Ni2TaAl (space group P4/mmm, tetragonal) by r2SCAN meta-GGA => volume per atom 13 A^3/atom
MgCd2Zn2O5 (space group C222) by TPSS => electron effective mass 0.14 m_0
NiIrSn8 (space group C222) by SevenNet-0 (machine-learned potential) => bulk elastic modulus 61 GPa
Ba3Sc2Cu2O5S2 (space group I4/mmm, tetragonal), ε_biax = -1% in the (110) plane by DFT (PBEsol) => volume per atom 16 A^3/atom